First-principles data

DFT-PBE run on TiWO4 [P2/c, no. 13] finished: lowest optical phonon at the zone centre (negative if imaginary) = -89.08 cm⁻¹
PET-OMat-S (machine-learned potential) run on PdPtGeSi [P2_1/m, no. 11] finished: lowest optical phonon at the zone centre (negative if imaginary) = 55.05 cm⁻¹
PET-OMAD-S+D3(BJ) (machine-learned potential) run on BiSbSe2Te [R3m, no. 160] finished: lowest optical phonon at the zone centre (negative if imaginary) = 53.34 cm⁻¹
EAM (force field) run on ordered TaW0.5Mo0.5 [Immm, no. 71] finished: lowest optical phonon at the zone centre (negative if imaginary) = 106.9 cm⁻¹